Simulation summary

compound  system  functional  remark  result
Ru(CH$_{3}$CH)_ads → Ru_ads + CH$_{3}$CH_ads on ruthenium (0001)  -  r²SCAN+rVV10//rev-vdW-DF2  this method puts whole depositions too far uphill  reaction energy (each species adsorbed separately) -0.17 eV
hydroxylated α-cristobalite SiO$_{2}$(101) (single silanols, 4.9 OH/nm²)  reaction O-SiH2I* + H → O-SiH2* + HI (ligand's removal by a hydrogen atom; following O-H* + SiH2I2 → O-SiH2I* + HI; the grafted Si is bonded to one O of the surface), cell area 1.63 nm²  HSE06-D3(BJ)//r²SCAN+rVV10 with a CCSD(T) cluster correction  not checked against measurements  reaction energy (from the separated reactants to the separated products) 0.41 eV
cyclo[C(CC)CCHCHCHCH]* fragmentation to cyclo[CCCHCHCHCH]* + C2* on the (111) surface of molybdenum  -  rev-vdW-DF2  not checked against measurements  reaction energy (each species adsorbed separately) -0.50 eV
bare TiN(100)  reaction CF3C2H4SH → C3H4F3S* + H* (by C-H scission, with the H going to the surface's N), 1.16 nm² cell  RPBE//r²SCAN+rVV10  not checked against measurements  reaction energy (from the separated reactants to the adsorbed products, with the surface annealed) 1.26 eV
hydroxylated monoclinic HfO$_{2}$(-111) with 2.3 terminal and 2.3 bridging OH/nm²  reaction O-H* + O-HfBr3* → (O)2HfBr2* + HBr (later ligand exchange; following O-H* + HfBr4 → O-HfBr3* + HBr; the grafted Hf is bonded to two O and one OH of the surface), 1.31 nm² supercell  RPBE//r²SCAN+rVV10  not checked against measurements  reaction energy (to the separated products, at the best site found) 0.94 eV
surface reaction SiHCl$_{2}$_ads → SiHCl_ads + Cl_ads on single-crystal Cu(111)  -  r²SCAN+rVV10//rev-vdW-DF2  not checked against measurements  reaction energy (each species adsorbed separately) -0.09 eV
CH$_{3}$C* + O* → CH$_{2}$C* + OH* step on the (211) surface of Rh  -  optB88-vdW//rev-vdW-DF2  not checked against measurements  reaction energy (each species adsorbed separately) -0.08 eV
β-phase Si$_{3}$N$_{4}$(0001) with surface group densities of 6.0 nm⁻² (NH$_{2}$) and 6.0 nm⁻² (NH)  reaction N-H* + ZrCl4 → N-ZrCl3* + HCl (first ligand exchange), 1.50 nm² supercell  HSE06-D3(BJ)//r²SCAN+rVV10  not checked against measurements  reaction energy (from the separated reactants to the separated products) -0.42 eV; reaction energy (from the separated reactants to the separated products, at the best site found) -1.06 eV; reaction energy (from the separated reactants to the adsorbed products, before desorption) -0.87 eV; desorption energy of the gaseous product 0.45 eV
surface dissociation step SiClF$_{3}$* + * → SiF$_{3}$* + Cl* on Ni/Si-terminated NiSi(111)  -  rev-vdW-DF2  not checked against measurements  reaction energy (each species adsorbed separately) -1.31 eV
clean (001) surface of C54-TiSi$_{2}$  reaction MoCl5 → MoCl4* + Cl* at a full inhibitor layer of pyridine (bound by pyridine → C5H4N* + H*; 3.8 per nm²), less one molecule per cell,, surface cell area 1.57 nm²  rev-vdW-DF2//r²SCAN+rVV10  not checked against measurements; other bonds change too; the inhibitors move aside, over an unknown barrier; the slab has a lower form  reaction energy (from the separated reactants to the adsorbed products) -5.28 eV
formation of SiN(C(CH$_{3}$)(NCH(CH$_{3}$)$_{2}$))(CH(CH$_{3}$)$_{2}$)* and H* from SiHN(C(CH$_{3}$)(NCH(CH$_{3}$)$_{2}$))(CH(CH$_{3}$)$_{2}$)* on the CoSi(100) surface terminated by Co and Si atoms  -  optB88-vdW//rev-vdW-DF2  not checked against measurements  reaction energy (each species adsorbed separately) 0.25 eV
the reaction SiHF* → SiF* + H* on Si/Ti-terminated Ti5Si3(0001)  -  optB88-vdW//rev-vdW-DF2  not checked against measurements; the program warned about an electronic state  reaction energy (each species adsorbed separately) -0.56 eV